Computed values

GaAlN2 (space group P3m1), Si substituting for Al (site 2 of 3), 1 in 12 by MACE-MPA-0 (machine-learned potential) -> substitution energy E_sub 0.98 eV
breithauptite (nickel antimonide), (11-20) face, slab thickness = 5.9 Å by PBEsol -> work function φ 4.63 eV
SnSTe (space group P3m1), 2D slab, layer count 5 by r²SCAN+D3(BJ) -> mean nearest-neighbour distance 2.728 Å, z_max − z_min of the atomic positions 28.41 Å, average interlayer distance d 6.295 Å
Si9C (space group R3m), neutral silicon vacancy (site 3 of 9), calculated in a cell of 40 atoms by PBE -> DOS near EF (about ±0.4 eV) 0.125 states/eV per atom
Al3B2P2As3 (space group R3m), substitutional silicon on the phosphorus site (next to 1 B), 1-in-6 replacement by LDA (remark: doubtful) -> cell spin magnetic moment 0.125 Bohr magnetons, maximum local spin moment 0.009 Bohr magnetons
silver bifluoride (AgHF2) (space group R-3m), (11-20) face, slab thickness = 7.4 Å by PBE (remark: doubtful: it includes the strain energy of another functional's geometry) -> γ_surf 0.15 J/m2
Ga4Al2P3Sb2As (space group Cm) by PBE -> mean atomic volume 24.1 Å³/atom
In3Al3SbP2As3 (space group P31m), (10-10) face, slab thickness = 12.4 Å by r2SCAN -> ionisation energy 5.30 eV